Ir₂Ni₁₂CuAg (Cmmm, No. 65)
functional: MACE-MPA-0 (machine-learned potential)
formation enthalpy: 0.09 eV/atom

Y₂Ag (P6̄2m, No. 189)
functional: r2SCAN
formation enthalpy: -0.20 eV/atom

BaSrCuO₃ (C2/c, No. 15)
functional: LDA
remark: doubtful: it includes the strain energy of another functional's geometry
formation enthalpy: -2.49 eV/atom

CaCdI₄ (C2/m, No. 12), 2D slab, 1 layer
functional: rVV10
formation enthalpy: -1.36 eV/atom

MoCo5 (P-62m)
functional: HSE06
remark: doubtful: it includes the strain energy of another functional's geometry
formation enthalpy: 0.23 eV/atom

Hf₃TaS₂Se₆ (P2/m, No. 10), 2D slab, 1 layer
functional: r²SCAN+SOC
remark: doubtful: it includes the strain energy of another functional's geometry
formation enthalpy: -1.41 eV/atom

Mg₄PtCu (I422, No. 97)
functional: PBEsol
formation enthalpy: -0.39 eV/atom

La3FeGa3Ge2 (P-62m)
functional: N12
remark: doubtful: it includes the strain energy of another functional's geometry
formation enthalpy: -0.69 eV/atom

La₆In₂GaGe (F222, No. 22)
functional: PBEsol
formation enthalpy: -0.54 eV/atom

Mn₂Co₃Al (Cmmm, No. 65)
functional: r2SCAN
formation enthalpy: -0.30 eV/atom

ordered Cd₀.₅Zn₀.₅Se₀.₇₅Te₀.₂₅ (C2, No. 5)
functional: r²SCAN+D4
remark: doubtful: it includes the strain energy of another functional's geometry
formation enthalpy: -0.72 eV/atom

HfZr2S6 (P-31m)
functional: LDA
remark: doubtful: it includes the strain energy of another functional's geometry
formation enthalpy: -1.69 eV/atom

In4HgSe3 (Pmn21)
functional: PBEsol
formation enthalpy: -0.27 eV/atom

ordered In₀.₆Al₀.₂Ga₀.₂Sb₀.₂As₀.₈ (Cm, No. 8)
functional: BLYP+D3
remark: doubtful: it includes the strain energy of another functional's geometry
formation enthalpy: -0.40 eV/atom

ordered K₂.₅Li₀.₅Sb (R3̄m, No. 166)
functional: SG4
remark: doubtful: it includes the strain energy of another functional's geometry
formation enthalpy: -0.36 eV/atom

Pt2CoPdNi4Si4 (I4mm)
functional: vdW-DF-C09
formation enthalpy: -0.61 eV/atom